| Formula | Space group | Case | Method | Longest Sr bond length in the first coordination shell [Å] | Strain averaged over the two transverse directions [%] |
|---|---|---|---|---|---|
| SrCu2O3 | Pmmn, No. 59 | uniaxial strain ε = -0.5% along [001] | PBEsol | 2.617 | 0.046 |